Simulation summary

Within PBEsol on HSE06 geometries, the v(O)-Sr(Hf) complex in m-HfO₂ (charge +1, spin 1/2, on the O site with 3 Hf at a mean 2.08 Å, about C1 symmetry, nucleus: Sr with 7 O at 2.29 to 3.08 Å, part of the defect, 2.34 Å from the atom with the most spin) (remark: this charge is never the stable one) is found to have a N↑ − N↓ in the atom's Voronoi cell of 0.010 electrons.